Simulation summary

compound; symmetry; system; method; remark; threshold displacement energy (for any lasting damage) [eV]; threshold displacement energy (for a Frenkel pair, not necessarily of the struck atom) [eV]
hafnium(IV) oxide; -; recoil event initiated on the hafnium sublattice, baddeleyite-type P2_1/c (a < b < c, β = 99°), 7-fold coordinated by O, 192 atoms, T = 0 K, PKA direction ~3° from a bond line, aimed toward the bonded atom, 3° from the direction toward a bonded neighbour, 112° from c, passing 0.2 Å from the O atom 2.0 Å ahead; r²SCAN molecular dynamics; this method missed its lab check in oxides; 49.1; 49.1
magnesium monoxide; Fm-3m; recoil event initiated on the magnesium sublattice, PKA bonded to 6 O, 184-atom supercell, 0 K, recoil along [-1 -0.88 -0.23], 42° from the direction to a bonded neighbor, impact parameter 0.6 Å relative to the Mg atom 2.9 Å ahead; r²SCAN molecular dynamics; "this method missed its lab check in oxides; may depend on the cell's size, as an interstitial ended nearer an image of its vacancy"; 70.8; 70.8